Task: estimate the DFT-r2SCAN result for an ordinary Si-Si bond with one extra Cl, near the interface of Si4O5N2 with Si(001) (1.0 Å into the Si from interface 1) (remark: one site in one model; a metastable level in HSE06; the defect moves or rebonds away from this site; its rebonding leaves an atom further out short of a bond; the same calculation in HSE06 missed its lab check).
Answer: +1/0 CTL with respect to the VBM of Si 0.65 eV

Q: What does DFT-r2SCAN give for an O vacancy near the interface of ZrO2/SiO2 on the (001) surface of Si (2.7 Å into the amorphous SiO2 from interface 3, the second interface of SiO2 with ZrO2, at a site bonded to 1 Si + 1 Zr) (remark: one site in one model; the same calculation in HSE06 missed its lab check)?
A: The +1/0 CTL with respect to the VBM of Si is 0.22 eV.

Q: What does DFT-HSE06 give for a near-interface Si vacancy in HfO2/Si(001) (3.1 Å into the Si from interface 1, the upper (001) face of Si against HfO2) (remark: one site in one model; one charge is only metastable; includes a wider rearrangement of the stack; this method missed its lab check)?
A: The 0/-1 CTL with respect to the VBM of Si is 1.23 eV.

Task: estimate the DFT-HSE06 result for a near-interface Si vacancy in SiO2/Si(111) (1.9 Å into the Si from interface 1, at a site bonded to 4 Si) (remark: one site in one model; one charge is only metastable; this method missed its lab check).
Answer: +2/+1 CTL with respect to the VBM of Si -0.12 eV, thermodynamic transition level (+2/+1), energy below the conduction band minimum of Si 1.25 eV, (+2/+1) charge transition level above the a-SiO2 VBM 3.38 eV and trap depth below the conduction band of amorphous SiO2, +2/+1 transition 4.09 eV

Task: estimate the HISS result for Hf on Si's site near the interface of Hf0.5Zr0.5O2/SiO2 on Si(001) (0.1 Å into the amorphous Hf0.5Zr0.5O2 from interface 2, the first interface of SiO2 with Hf0.5Zr0.5O2, at a site bonded to 4 O) (remark: one site in one model; one charge is only metastable; not converged with the cell's size; the same calculation in HSE06 missed its lab check).
Answer: 0/-1 CTL with respect to the VBM of Si 2.58 eV